Calculated properties

Formula & Case & Method & d_min(H_ads···H_surf), nonbonded [angstrom] & Largest Δr(C–O) upon adsorption [angstrom] & Largest Δr(O–H) upon adsorption [angstrom] & Largest C-C bond length change upon adsorption [angstrom] \\
\hline
acetic acid adsorbed on Ge(110), with one H on each top Ge atom & intact molecule, surface coverage 0.74 nm^-2 & r²SCAN+rVV10 & 2.04 & -0.004 & 0.003 & -0.001 \\